Computed values

Q: What does PBEsol give for rock-salt TiC (uniaxial [111] strain of -1%)?
A: The resistivity from phonons at 300 K (in the basal plane) is 12.30 μΩ cm, the resistivity from phonons at 300 K (along c) is 11.28 μΩ cm, the electron-phonon coupling constant λ is 0.188 and the electrons' mean free path at 300 K is 22.83 nm.
When unstrained TiC (Fm-3m) is measured, the resistivity is 58.8 μΩ cm (298 K). When unstrained TiC (cubic, Fm-3m) is measured, the resistivity is 52.5 μΩ cm.

Task: estimate the PBEsol result for TiNbN2 in P-3m1.
Answer: formation energy -1.58 eV/atom

Task: estimate the SCAN result for B3 BeTe (+3.6% (110) biaxial strain, out-of-plane dimension fixed).
Answer: energy relative to the unstrained cell 25.31 meV/atom and mean in-plane stress, positive in tension 4.672 GPa

Task: estimate the PBEsol result for In₂GaAs₂Sb in No. 119.
Answer: elastic constant C44 32.77 GPa, Poisson's ratio (Hill average) 0.290, Vickers hardness (empirical estimate) 3.922 GPa, longitudinal speed of sound in a polycrystal 3.968 km/s, transverse speed of sound in a polycrystal 2.156 km/s and elastic Debye temperature 235.1 K